DFT results

- Sr2Ca2Sb2S [I4/mmm]: MS-PBEl hole conductivity effective mass (directional harmonic mean) 0.389 m₀
- SrHfPb2O6 [F-43m]: GGA-PBEsol (remark: doubtful) hole conductivity effective mass (directional harmonic mean) 1.437 m₀
- NiO [R-3m], +0.75% uniaxial strain along [1-100]: GGA-PBEsol (remark: doubtful) hole conductivity effective mass (directional harmonic mean) 0.900 m₀ [expt.: unstrained NiO (rocksalt, Fm-3m): hole mass 6 m_e]
- AuCl3 [P2_1/c], at 2 GPa: LDA (remark: doubtful) hole conductivity effective mass (directional harmonic mean) 2.054 m₀